Computed values

When half-Heusler SnPtZr is calculated with r²SCAN shifted to the HSE06 gap, the static refractive index n(0) is 3.86, the optical dielectric constant is 14.9, the real refractive index (589 nm) is 4.95, the absorption threshold for vertical transitions at α = 1 μm⁻¹ is 2.16 eV, the computed optical absorption onset relative to E$_g$ is 0.85 eV and the absorption threshold for vertical transitions at α = 10 μm⁻¹ is 2.37 eV.